At the SevenNet-0 (machine-learned potential) level, Be2Zn3Se4Te [R3m] shows an elastic constant C44 of 21.80 GPa, a ν_H of 0.331, a longitudinal wave speed c_L in a polycrystal of 4.409 km s⁻¹, a polycrystalline shear wave velocity of 2.216 km s⁻¹ and a Debye temperature Θ_D from the average sound velocity of 263.2 K.
At the GGA-PBEsol level, VP [P-6m2] shows an elastic constant C44 of 206.8 GPa, a maximum zone-centre phonon frequency ω_max of the modelled cell of 416.8 cm^-1, a ν_H of 0.241, a longitudinal wave speed c_L in a polycrystal of 8.084 km s⁻¹, a polycrystalline shear wave velocity of 4.721 km s⁻¹ and a Debye temperature Θ_D from the average sound velocity of 664.6 K.
At the PET-OMat-S (machine-learned potential) level, tetragonal Hf4ZrRh [#123] shows an elastic constant C44 of 58.65 GPa, a ν_H of 0.319, a longitudinal wave speed c_L in a polycrystal of 3.714 km s⁻¹, a polycrystalline shear wave velocity of 1.913 km s⁻¹ and a Debye temperature Θ_D from the average sound velocity of 231.9 K.
According to PET-MAD-S 1.6+D3(BJ) (machine-learned potential), trigonal Ga9NAs8 [#157] has an elastic constant C44 of 40.17 GPa, a ν_H of 0.244, a hardness (Vickers, empirical estimate) of 6.804 GPa, a longitudinal wave speed c_L in a polycrystal of 4.929 km s⁻¹, a polycrystalline shear wave velocity of 2.869 km s⁻¹ and a Debye temperature Θ_D from the average sound velocity of 344.0 K.
According to GGA-PBEsol, tetragonal Hg2Zn2Se3Te [#115] has an elastic constant C44 of 20.10 GPa, a ν_H of 0.359, a longitudinal wave speed c_L in a polycrystal of 3.325 km s⁻¹, a polycrystalline shear wave velocity of 1.559 km s⁻¹ and a Debye temperature Θ_D from the average sound velocity of 174.8 K.
According to MACE-MPA-0 (machine-learned potential), rhombohedral ordered HgS0.8Se0.2 [#160] has an elastic constant C44 of 12.05 GPa, a ν_H of 0.360, a longitudinal wave speed c_L in a polycrystal of 3.007 km s⁻¹, a polycrystalline shear wave velocity of 1.408 km s⁻¹ and a Debye temperature Θ_D from the average sound velocity of 155.6 K.
According to PET-OMat-S (machine-learned potential), rhombohedral LaCo4Al3 [#166] has an elastic constant C44 of 16.00 GPa and a ν_H of 0.355.
According to PET-OMAD-S (machine-learned potential), tetragonal Cs2HgGeSe4 [#121] has an elastic constant C44 of 6.47 GPa, a maximum zone-centre phonon frequency ω_max of the modelled cell of 258.4 cm^-1, a ν_H of 0.299, a longitudinal wave speed c_L in a polycrystal of 2.376 km s⁻¹, a polycrystalline shear wave velocity of 1.272 km s⁻¹ and a Debye temperature Θ_D from the average sound velocity of 134.1 K.
According to MACE-MPA-0 (machine-learned potential), BaFeRhP2 [I-4m2] has an elastic constant C44 of 34.17 GPa, a ν_H of 0.278, a longitudinal wave speed c_L in a polycrystal of 4.597 km s⁻¹, a polycrystalline shear wave velocity of 2.551 km s⁻¹ and a Debye temperature Θ_D from the average sound velocity of 315.4 K.
According to GFN1-xTB (tight binding), hexagonal Al3PAs2 [#186] has an elastic constant C44 of 24.91 GPa, a ν_H of 0.303, a hardness (Vickers, empirical estimate) of 4.688 GPa, a longitudinal wave speed c_L in a polycrystal of 5.707 km s⁻¹, a polycrystalline shear wave velocity of 3.035 km s⁻¹ and a Debye temperature Θ_D from the average sound velocity of 363.1 K.
At the PET-MAD-S 1.6 (machine-learned potential) level, tetragonal Zr2Cu2GeSiAs2 [#115] shows an elastic constant C44 of 65.21 GPa, a ν_H of 0.246, a longitudinal wave speed c_L in a polycrystal of 5.265 km s⁻¹, a polycrystalline shear wave velocity of 3.056 km s⁻¹ and a Debye temperature Θ_D from the average sound velocity of 396.9 K.
At the PET-OMAD-S (machine-learned potential) level, tetragonal BeAg2GeS4 [#121] shows an elastic constant C44 of 40.60 GPa, a ν_H of 0.325, a longitudinal wave speed c_L in a polycrystal of 4.947 km s⁻¹, a polycrystalline shear wave velocity of 2.519 km s⁻¹ and a Debye temperature Θ_D from the average sound velocity of 313.8 K.
At the MACE-MPA-0 (machine-learned potential) level, hexagonal Mo2Co3Ag [#187] shows an elastic constant C44 of 42.17 GPa, a ν_H of 0.379, a longitudinal wave speed c_L in a polycrystal of 4.980 km s⁻¹, a polycrystalline shear wave velocity of 2.201 km s⁻¹ and a Debye temperature Θ_D from the average sound velocity of 309.8 K.
According to PET-OMat-S (machine-learned potential), tetragonal Ca2PtPd [#123] has an elastic constant C44 of 25.89 GPa, a ν_H of 0.334, a longitudinal wave speed c_L in a polycrystal of 3.580 km s⁻¹, a polycrystalline shear wave velocity of 1.789 km s⁻¹ and a Debye temperature Θ_D from the average sound velocity of 214.5 K.
At the N12 level, cubic CoGeSi [#216] shows an elastic constant C44 of 57.03 GPa, a ν_H of 0.361, a longitudinal wave speed c_L in a polycrystal of 5.883 km s⁻¹, a polycrystalline shear wave velocity of 2.746 km s⁻¹ and a Debye temperature Θ_D from the average sound velocity of 388.2 K.
According to PET-OMAD-S (machine-learned potential), CrB3 [R-3m] has an elastic constant C44 of 231.2 GPa, a ν_H of 0.241, a longitudinal wave speed c_L in a polycrystal of 10.25 km s⁻¹, a polycrystalline shear wave velocity of 5.987 km s⁻¹ and a Debye temperature Θ_D from the average sound velocity of 1000 K.